DFT results

Crystal  Space group  System  Functional  Remark  Result
isolated Al atom in bulk Cu at a temperature of 650 °C  -  -  PBEsol barriers and modes in the five-frequency model  -  log10 of the solute's D in cm²/s -12.97
Pt/Rh(111), 160 °C, 100 Pa  -  -  VASP (RPBE)  -  lowest exchange energy with the second layer 0.28 eV; barrier of O + H 0.99 eV; barrier of OH + H 0.56 eV; log10 of the cleaning time in seconds 0.13
1 µm, 1×10¹⁵ cm⁻³ doped GeSi layer  -  -  PBE phonon scattering with HSE06-matched bands in an energy-diffusion equation  -  electrons' drift velocity at breakdown 0.795 10⁷ cm/s
Cs5Mo4O16H3  P1, triclinic  -  DFT-r2SCAN  -  formation energy -2.00 eV per atom
AlLiSiO4  I2_12_12_1, orthorhombic  -  DFT-r2SCAN  -  hole self-trapping energy 0.79 eV; depth of the self-trapped hole's level 2.20 eV
SnCs2O3  Cmcm, orthorhombic  -  DFT-r2SCAN  -  density 5.60 g/cm³; energy above competing phases -51 meV/atom; cohesive energy 3.94 eV/atom
K2Pd3Ge  R-3m  (10-11) surface, another cut  DFT-r2SCAN  -  surface energy 0.51 J/m²
GaAs doped to 10^18.1 cm⁻³ with zinc, grown at 520 °C in 10^−1 bar of hydrogen with the anion chemical potential a fraction 0.6 of the way from the anion-poor to the anion-rich limit, and subsequently annealed at 400 °C  -  -  VASP (PBEsol with hybrid band edges)  -  log10 of the holes per cm³ 18.04; log10 of the compensating charge per cm³ 13.16; supersaturation -0.420 eV
Ir2CdSe4  Fd-3m, cubic  -  DFT-HSE06  -  calculated least direct gap 1.77 eV
NaYGa2Br6  P21/c  -  DFT-HSE06  -  calculated band gap 4.06 eV
GaCu3  Pmmn, orthorhombic  -  DFT-r2SCAN  -  magnetic moment 0.00 μB per atom
GaMo3B3  Cmcm, orthorhombic  -  r²SCAN+rVV10  -  volume 10.8 Å³ per atom
MoC on 2.2 nm HfO2 and 1 nm SiO2, cap plane with 2 La, contact plane with 4 Ti  -  -  VASP (PBE)  -  threshold voltage 0.397 V; log10 of the gate leakage -8.07 A/cm²; effective work function 4.62 eV
LiHf4IrBi2  I4/mcm  no spin  DFT-r2SCAN  -  volume 21.1 Å³ per atom
CdMgSiSe4  I-4, tetragonal  -  the Wannier-Mott model (on r²SCAN's masses and permittivity)  by the Wannier-Mott model  calculated binding energy of the exciton that the optical gap counts 0.06 eV
TlBiO2  P21/m  -  DD-r²SCANH with spin-orbit coupling  -  excess of the least direct gap over the band gap by DD-r2SCANH 0.76 eV
10^17.8 cm⁻³ Cd-doped InSe from growth at 650 °C and anion share 0.9  -  -  HSE06 defect energies with PBEsol spin-orbit shift  -  acceptor level 0.137 eV
URaN2  R-3m, rhombohedral  -  DFT-r2SCAN  -  volume 18.7 Å³ per atom
(111) IrRhLa2 surface  Fm-3m, cubic  alternate slab termination  r²SCAN+rVV10  -  surface energy 1.07 J/m²
CsGaF4  Pmmn  -  DFT-PBEsol  -  volume 15.9 Å³ per atom
(211) L21 AlZrPd2 surface  -  -  DFT-r2SCAN  -  surface energy 1.75 J/m²
(112) GaNiLaGe2 surface  I4mm, tetragonal  -  RPBE  -  adsorption energy of H by RPBE -0.02 eV
Os(0001) at +1.5% strain, 250 °C, 10000 Pa  -  -  RPBE  counted from water less hydrogen  energy of adsorbed O -0.16 eV
ZrPaSb  I4/mmm, tetragonal  -  r²SCAN+rVV10  -  calculated band gap 0.00 eV
L-Mg2NF  -  -  DFT-r2SCAN  -  magnetic moment 0.00 μB per atom
HS-Si(O)-O-Si-CH3 dimer model with +1% imposed strain  -  -  DFT-PBE  -  strain and crowding energy 0.74 eV per dimer
Ga3InAs4 at +1.6% strain  -  -  VASP (HSE06, coarse mesh)  -  log10 of the direct hole Auger coefficient Cp -27.92 cm⁶/s; height of the lowest X or L valley 0.588 eV
TlSi3As3  Pbam, orthorhombic  -  r²SCAN+rVV10  -  formation energy -0.10 eV per atom
Mn2LuSi2  I4/mmm, tetragonal  -  DFT-r2SCAN  -  volume 15.2 Å³ per atom
TlZr2C  P6_3/mmc, hexagonal  -  r²SCAN+rVV10  -  volume 18.4 Å³ per atom
CaICl  P4/nmm  -  DFT-r2SCAN  -  volume 28.8 Å³ per atom
(010) Rh8Sr3B6 surface  Fmmm, orthorhombic  -  DFT-r2SCAN  -  surface energy 1.70 J/m²